DFT results

An aluminum atom occupying a boron lattice site (site 2 of 2) in β-NiB4O7 (1-in-16 replacement) was studied in DD-r2SCANH, where its calculated gap between filled and empty levels equals 6.604 eV, its net spin moment of the cell equals 8 μB and its largest spin moment on one atom equals 1.785 μB.
Within r2SCAN, ordered GaP0.4As0.6 (space group Imm2, #44) is found to have a mean electron effective mass of 0.08 m_e.
Within r2SCAN, the neutral aluminum self-interstitial in ordered SrZn2In0.5Al1.5 (space group P-4m2, #115) (30-atom supercell, elemental reference states) is found to have a formation energy of 1.3 eV.
Within r2SCAN+D3(BJ), a 2D form of MgMn2O8 (space group P-3m1, #164) (1-layer slab) is found to have a formation energy of -1.5 eV/atom.